Simulation summary

Crystal & Space group & Method & Mass per unit volume [g/cc] & ⟨d$_{NN}$⟩ [Å] & Unit cell dimension a [Å] & Cell parameter along the c axis [Å] & Te-site bond length averaged over the 3 nearest neighbours [Å] \\
\hline
HfTiTe$_4$ & P-3m1, #164 & PBE+D3(BJ) & 7.594 & 2.812 & 3.793 & 12.93 & 2.812 \\